Simulation summary

PW6B95-D3(BJ)//ωB97X-D3(BJ) gives the gas-phase oxidative addition Pt(CH3)2 + HI → PtH(CH3)2I (remark: the same calculation in ωB97M-V missed its lab check on transition metals' reaction enthalpies) an enthalpy of reaction at 298 K of -118.9 kJ mol⁻¹. PW6B95-D3(BJ)//ωB97X-D3(BJ) gives the protonolysis reaction CuCl(g) + H₂O₂(g) → Cu(OOH)(g) + HCl(g) (remark: the same calculation in ωB97M-V missed its lab check on transition metals' reaction enthalpies) an enthalpy of reaction at 298 K of 115.0 kJ mol⁻¹. PBE0-D3(BJ) gives the gas-phase reaction Ti(OMe)3(OEt) → TiH(OMe)3 + MeCHO (remark: not checked against measurements) a reaction enthalpy at 298 K of 216.3 kJ mol⁻¹ and a ΔS_rxn at 298 K and 1 bar of 165 J/(mol K). CCSD(T)//PBE0-D3(BJ) predicts that the gas-phase reaction Ir(acac)(cod) → Ir(acac) + cod (acac: acetylacetonate, cod: 1,5-cyclooctadiene) (remark: not checked against measurements) has a reaction enthalpy at 298 K of 496.1 kJ mol⁻¹.